Simulation summary

r2SCAN run on Ga3GeLa2 [Fmmm] finished: width of the photon-energy range with hyperbolic dispersion = 0.00 eV, absorptive part ε_2 of the interband dielectric function averaged from 800 to 2500 nm = 16
r2SCAN run on CuGeSr [I41md] finished: unsigned quadrupole coupling constant (QCC) of Cu = 38.0 MHz, Cu NQR frequency ν_NQR (highest line) = 19.2 MHz, electric field gradient V_zz at Ge = 4.92 ×10²¹ V/m², EFG asymmetry parameter η at the Ge site = 0.54, unsigned quadrupole coupling constant (QCC) of Ge = 23.3 MHz, Ge NQR frequency ν_NQR (highest line) = 3.80 MHz
r2SCAN+U run on Ba2LaO9Ti3 [Cmmm] finished: plasma frequency = 2.11 eV, v_F,rms = 3.72 ×10⁵ m/s, product of electrical resistivity ρ and carrier mean free path λ = 43.0 ×10⁻¹⁶ Ω m², minimum plasma energy ħω_p = 1.90 eV, plasma frequency along the direction where it is highest = 2.42 eV, product of bulk resistivity and mean free path (ρ_0λ) along the optimal axis = 32.6 ×10⁻¹⁶ Ω m²
r2SCAN+rVV10 run on Rb3S8TlW2 [P-3m1] finished: E_form = -0.95 eV per atom
r2SCAN run on Ga2SbP [I-42d] finished: in-plane (ab) hole effective mass = 0.40 m_e, c-axis hole mass m_h,c = 0.30 m_e
r2SCAN run on B2CaO4(I) finished: pressure coefficient of the band gap dE_g/dP = 80.4 meV/GPa, calculated change in band gap per unit volumetric strain = -5.79 eV, calculated slope of the minimum direct gap vs. ln(V/V_0) = -5.79 eV, incompressibility K = 72.0 GPa
r2SCAN+rVV10 shifted to the HSE06 gap run on AsI3N2Sr6 [C2/m] finished: long-wavelength index of refraction = 2.28, ε_∞ = 5.19, n at 589 nm = 2.46, Δn(λ → ∞) = 0.028, birefringence at 589 nm = 0.017, direct-transition absorption onset at α = 1 × 10⁴ cm⁻¹ = 2.69 eV
r2SCAN run on CoIrMgNb [F-43m] finished: magnitude of m_s(Co) with SOC = 1.58 μ_B
r2SCAN run on CaGa4NiRh2 [R-3m] finished: first-neighbor distance r(Ni–Ga) = 2.52 Å, first-neighbor distance r(Rh–Ga) = 2.53 Å, first-neighbor distance r(Ca–Ga) = 3.07 Å
r2SCAN+U run on CoGe2O6Zn [P21/c] finished: energy above hull (E_hull) = 42 meV atom⁻¹, calculated density = 5.24 g/cm³
r2SCAN+SOC run on F6HfInRb [P-31c] finished: r2SCAN gap with SOC = 2.62 eV
r2SCAN run on F5N2Sr4 [Immm] finished: mean Bader charge on strontium atoms = 1.61 e, mean Bader charge on nitrogen atoms = -1.04 e, mean Bader charge on fluorine atoms = -0.87 e